## adsorbate-free GaSb(110), neutral Zn atom on Ga's site, 1.58 nm² cell
r2SCAN+rVV10 results
average Zn-host bond distance d_avg (surface atomic layer): 2.59 Å
⟨d(Zn–host)⟩ for Zn in atomic layer 2: 2.65 Å
mean Zn–host bond length d_avg at a site in the third atomic layer: 2.62 Å
mean Zn–host nearest-neighbor distance in the fourth atomic layer: 2.61 Å
d_avg of the Zn–host bonds with Zn in atomic layer 6: 2.60 Å